Simulation summary

## PdAu2Zn6 (C2/m), (100) surface, 8.3 Å film
DFT-PBEsol results
work function: 4.3 eV

## Hf2TiO6 (P42/mnm), Zr_{Ti}, 1 out of 4
HISS+SOC results
computed largest gap near EF: 5.203 eV
computed ε(lowest unoccupied) − ε(highest occupied): 5.203 eV

## ordered Mg0.125Hg0.25Zn0.625S (P3m1), Sb_{Zn} (site 4 of 5), 1 out of 15
DFT-PBEsol results
remark: doubtful: the moment doesn't fit the electron count, so bands are partly filled on this k-mesh
total spin magnetic moment of the cell: 0.875 Bohr magnetons
highest spin moment of any atom: 0.232 Bohr magnetons

## ordered Hf0.25Zr0.5Ti0.25S2, V_{S}^{0} (site 1 of 8) in a sheet, relative to the pure elements, supercell of 36 atoms
DFT (r2SCAN) results
formation energy E_f: 3.1 eV

## (0 0 1)-oriented TaRhP surface (Pnma), 14.3 Å thick film
DFT (r2SCAN) results
average nearest-neighbor distance ⟨dNN⟩: 2.417 Å
separation of the film's two opposite outermost atomic planes: 12.89 Å
shortest interatomic distance d_min: 2.275 Å

## ScCoTiSi2 (C2/m), Sc_{Ti}^{0}, relative to the pure elements, supercell of 30 atoms
DFT-PBEsol results
formation energy E_f: -0.1 eV

## ζ′-Au5Sn, Rh_{Sn}, x_Rh = 25%
DFT-PBEsol results
density of states within about 0.4 eV of the Fermi energy: 0.381 states/eV per atom

## NiSn3 (P63/m)
HSE03 results
density of states within about 0.2 eV of the Fermi energy: 0.321 states/eV per atom

## MnSeO4 (Pnma)
DFT-PBEsol results
remark: not the ground state
computed ε(lowest unoccupied) − ε(highest occupied): 0.166 eV

## (10-10)-oriented Zr8NO2 surface (P-3m1), 11.7 Å thick film
r²SCAN+D3(BJ) results
surface energy per unit area: 1.9 J/m2

## FePtNi2 (I4/mmm)
DFT (r2SCAN) results
remark: doubtful: it includes the strain energy of another functional's geometry
enthalpy of formation: -0.2 eV per atom

## Cs2Te3 (Cmc21)
WC results
computed electronic band gap: 0.5 eV

## ordered AgBr0.5Cl1.5 (Pm), isolated sheet, number of layers: 5
v2-sregTM results
density of states within about 0.2 eV of the Fermi energy: 0.807 states/eV per atom

## MgCd2Zn4O7 (Cm), Zn_{Cd}^{0} (site 1 of 2), supercell of 42 atoms
DFT-PBEsol results
mean outward relaxation of the nearest neighbours around the defect: -0.108 Å
largest displacement of a host atom: 0.159 Å

## L21 TiCu2Al, Re_{Ti}, 1 out of 8
OFR2 results
remark: doubtful: it includes the strain energy of another functional's geometry
ΔE_sub: 2.6 eV

## (1 0 0)-oriented V-phase Sc2AlSi2 surface, 16.4 Å thick film
DFT (LDA) results
work function: 3.7 eV

## wolframite-type ZnMoO4, Ru_{Zn}, 1 out of 4
hybrid DFT (HSE06) results
computed largest gap near EF: 1.943 eV
computed ε(lowest unoccupied) − ε(highest occupied): 1.430 eV
experiment: undoped ZnMoO4 (wolframite, P2/c): band gap = 3.22 eV

## CoNi2Cu2 (C2)
SOGGA results
density of states within about 0.4 eV of the Fermi energy: 1.083 states/eV per atom
near-EF spin polarization: -55.55 %
highest spin moment of any atom: 1.699 Bohr magnetons

## (0 1 0)-oriented CuAlSTe surface (Cc), 7.9 Å thick film
DFT-PBEsol results
surface energy per unit area: 0.5 J/m2

## Ag3CuO2 (R-3m)
DFT (r2SCAN) results
cell parameter a: 6.967 Å
cell length c: 7.101 Å

## (0001)-oriented Ca3InN3 surface (P63/m), 7.5 Å thick film
r²SCAN+SOC results
ionization energy: 4.1 eV

## TiCuSn4 (P4/mcc), Nb_{Ti}, 1 out of 4
DFT (r2SCAN) results
cell parameter a: 6.843 Å
cell length c: 5.421 Å
average distance from the impurity site to the 10 nearest atoms: 2.881 Å
relative change in volume per atom: 0.388 %

## HfSnSSe3, S_{Sn}^{0} in a sheet, relative to the pure elements, supercell of 24 atoms
MS1 results
remark: doubtful: it includes the strain energy of another functional's geometry
formation energy E_f: 2.3 eV

## KIrSe2 (R-3m), (11-20) surface, 9.7 Å film
r²SCAN+SOC results
remark: doubtful: it includes the strain energy of another functional's geometry
surface energy per unit area: 0.8 J/m2